[LDA] In2Al5P3As4 (R3m), -3% uniaxial strain along [0001]: theoretical E_gap = 1.17 eV
[MS2] VMoNi10 (P-1) (remark: doubtful: it includes the strain energy of another functional's geometry): E_form = -0.05 eV atom⁻¹
[PBEsol] CuAl4 (P-6m2): density of states N(E) averaged over approximately E_F ± 0.2 eV = 0.417 states/eV per atom
[SevenNet-l3i5 (machine-learned potential)] CsRbOsO2F4 (Cm), -1.5% biaxial strain in the (001) plane: strain energy per atom = 1.004 meV per atom, average in-plane stress (tensile positive) = -0.572 GPa